With r2SCAN, we obtain for ordered CeIr2Ge0.5Si1.5 (space group P-4m2, No. 115) a density of states at the Fermi level of 0.65 per eV per atom.